The nearest metal to an H on metal at an O vacancy holding one H (charge +1) in InGaZnO₄ (amorphous, quench rate = 3 K/ps) was studied in HSE06 ΔSCF on r²SCAN geometries (remark: not checked against measurements; a learned potential made the glass; some sites include a lasting rearrangement of the glass), where its 1σ scatter in ΔE_B(In 3d) over 5 sites where the atom is In equals 0.44 eV and its 1σ scatter in ΔE_B(Zn 2p) over 7 sites where the atom is Zn equals 0.32 eV.
Within HSE06 ΔSCF on r²SCAN+rVV10 geometries, a surface O atom (bonded to H and Si, and to Hf of the adsorbate; donating an H bond to O; 0.8 Å below the adsorbate-free surface's top heavy atom) beside the adsorbed product of the step O-H* + HfCl4 → O-HfCl3* + HCl on a-SiO₂ (4.1 OH/nm²) (surface concentration Γ = 0.69 nm⁻²) (remark: its lab check passed, but had no case like this; one small patch, and a learned potential made the glass; the surface is metastable, as it has a lower form; the product may have lower forms) is found to have an O 1s BE (vs. E_vac of the adsorbate-free surface, one-point calibration to experiment) of 539.61 eV and an O 1s BE shift from the substrate signal of 1.44 eV.